## MgCaBaAs₂ (Cmc2₁)
r2SCAN+rVV10 results
electron mass (along a): 0.17 m_e
electron mass (along c): 0.71 m_e
electron mass (along b): 0.96 m_e

## TlThF5 (P21/c)
DFT-r2SCAN results
electron mass (along b): 0.86 m_e
electron mass (at 5° from c): 6.7 m_e
electron mass (at 5° from the normal to the bc plane): 19 m_e

## Ag2ZnSiTe4 (I-4)
r2SCAN+rVV10 results
electron mass (in the ab plane): 0.15 m_e
electron mass (along c): 0.14 m_e

## Nd₂(C₂O₄)(HPO₃)₂·4H₂O (P1̄)
DFT-r2SCAN results
electron mass (along [011]): 8.1 m_e
electron mass (at 3° from the normal to the bc plane): 35 m_e